{"compound": "MgFe3(PO4)3", "space_group": "P1", "method": "r2SCAN+U", "magnetic moment per atom [μB/atom]": 0.0}
{"compound": "Y₂PdSe", "space_group": "No. 63", "method": "DFT (r2SCAN)", "mean ε2 over 800–2500 nm (interband only, no Drude term)": 23}